Calculated properties

[HSE06 with independent particles, at long wavelengths] Ba2CaMg2As2F4 (I4/mmm), wavelength: 193: long-wave refractive index by independent particles on HSE06's bands = 2.22, long-wave birefringence by independent particles on HSE06's bands = 0.060
[HSE06 with independent particles, at long wavelengths] CuGe₃SbSe₅ (P3m1), wavelength: 248: long-wave refractive index by independent particles on HSE06's bands = 4.87, long-wave birefringence by independent particles on HSE06's bands = 0.382
[HSE06 with independent particles, at long wavelengths] KNiF₅ (P2₁2₁2₁), wavelength: 193: long-wave refractive index by independent particles on HSE06's bands = 1.70, long-wave birefringence by independent particles on HSE06's bands = 0.013
[HSE06 with independent particles, at long wavelengths] ScNbO₄ (I4₁md), wavelength: 193: long-wave refractive index by independent particles on HSE06's bands = 2.13, long-wave birefringence by independent particles on HSE06's bands = 0.100
[HSE06 with independent particles, at long wavelengths] Pb4La2O7 (P-1), wavelength: 589: long-wave refractive index by independent particles on HSE06's bands = 2.08, long-wave birefringence by independent particles on HSE06's bands = 0.064
[HSE06 with independent particles, at long wavelengths] CsFeF₆ (Cmmm), wavelength: 193: long-wave refractive index by independent particles on HSE06's bands = 1.70, long-wave birefringence by independent particles on HSE06's bands = 0.010
[HSE06 with independent particles, at long wavelengths] TaON (Pca21), wavelength: 193: long-wave refractive index by independent particles on HSE06's bands = 2.56, long-wave birefringence by independent particles on HSE06's bands = 0.113
[HSE06 with independent particles, at long wavelengths] NaAgF₄ (I4/mcm), wavelength: 193: long-wave refractive index by independent particles on HSE06's bands = 1.68, long-wave birefringence by independent particles on HSE06's bands = 0.153
[HSE06 with independent particles, at long wavelengths] GaSbSe (Pnma), wavelength: 850: long-wave refractive index by independent particles on HSE06's bands = 3.23, long-wave birefringence by independent particles on HSE06's bands = 0.178